First-principles data

orthorhombic Hf1 Sb1 Ti1 (space group Pnma) / DFT (r2SCAN) / volume per atom 20.2 A^3/atom